Calculated properties

1. decomposition of surface-bound WOI4 to surface-bound WI4 and oxygen adatom on W(110): optB88-vdW//rev-vdW-DF2 (remark: the same calculation in rev-vdW-DF2 missed its lab check; no saddle, as the path falls straight to the products; a reactant or product has no intact minimum; further bonds break past the saddle) top of the proposed energy profile, with the gas-phase reactant as the zero of energy -6.98 eV
2. amorphous Si3N4 film surface with NH2 and NH site densities of 4.3 and 4.3 nm⁻², respectively, reaction N-H* + Hf(NO3)4 → N-Hf(NO3)3* + HNO3 at a full inhibitor layer of acetylacetone (enol) (bound by Hacac + NH2* → C5H7O2* + NH3; 3.4 per nm²), lateral cell area 1.16 nm², under 10 Pa of gas: transition-state theory on HSE06-D3(BJ)//r2SCAN+rVV10 (remark: not checked against measurements; from a constrained structure, not a true saddle; its edge-sharing tetrahedra may be unusually reactive; one patch of a glass that a learned potential made; the final products' energy is unknown; the slab has a lower form; with estimated vibrations) log₁₀ of the net reaction rate per surface site (s⁻¹) at 150 °C, side reactions ignored -52.1, log₁₀ of the net reaction rate per surface site (s⁻¹) at 250 °C, side reactions ignored -42.3, log₁₀ of the net reaction rate per surface site (s⁻¹) at 350 °C, side reactions ignored -36.1
3. reaction Rh(acac)(CO)2* → Rh(CH3C(O)CHC(CH2)O)(CO)2* + H* on Rh(111), acac: acetylacetonate: harmonic transition-state theory on optB88-vdW//rev-vdW-DF2 (remark: the same calculation in rev-vdW-DF2 missed its lab check on barriers) log10 of the forward rate constant in s⁻¹ at 200 °C 9.6, log10 of the forward rate constant in s⁻¹ at 300 °C 10.2, log10 of the forward rate constant in s⁻¹ at 400 °C 10.6, common logarithm of the rate constant of the back reaction in s⁻¹ per site, at 300 °C and unit coverages 6.4, common logarithm of the reaction probability per molecule striking the surface from the gas at 300 °C 0.0
4. Si27C18O45H54 model of organosilicate glass (SiCOH) with a methyl-to-silicon ratio of 2:3, one H2 molecule, at rest in the lowest-energy site of one cell, centered 2.75 Å from the nearest atom of the pristine glass, shortest H–H contact 2.59 Å: r2SCAN+rVV10 (remark: the glass is a bond-switching model) net charge of the molecule from Bader analysis 0.00 e, guest molecule bond length 0.745 Å, maximum displacement magnitude among the glass matrix atoms 0.07 Å, glass strain energy 0.00 eV